Calculated properties

* TiPtSi (titanium platinum silicide) (space group P6̄2m, No. 189): DFT-PBEsol isotropic shear modulus μ (Hill approximation) 100.7 GPa, E_Hill 259.5 GPa, elastic modulus C11 348.4 GPa, elastic modulus C12 145.7 GPa, elastic modulus C13 143.2 GPa, elastic modulus C33 289.4 GPa
* LiCu2VSe3S (space group Cm): PET-OMat-S (machine-learned potential) isotropic shear modulus μ (Hill approximation) 11.04 GPa, E_Hill 28.46 GPa, frequency of the highest optical mode at Γ in the computed cell 438.4 cm-1, LiCu₂VSe₄–LiCu₂VS₄ mixing energy (P4̄2m endmembers as reference) -2.877 meV atom⁻¹, Poisson's ratio (Hill) 0.289, polycrystalline longitudinal sound velocity 3.039 km s⁻¹